Calculated properties

We ran DFT (r2SCAN) on a neutral antimony monovacancy in ordered In0.2Al0.8P0.8Sb0.2 in R3m (40-atom cell, from the pure elements) and found that its formation enthalpy is 2.68 eV. We ran DFT (PBEsol) on Nb4RuTa5(101) surface in P4/mmm (9.5 Å film) and found that its WF is 3.66 eV. When PuCoC2 in Amm2 is calculated with rVV10, the magnetic moment is 1.22 μB/atom. When Ba2Bi2Cd in Cmc21 is calculated with hybrid DFT (HSE06), the calculated minimum direct band gap is 0.450 eV.